{"formula": "Zr2Zn2Al", "sg": "P4/mbm", "xc": "DFT-r2SCAN", "average volume per atom [Å^3/atom]": 18.1}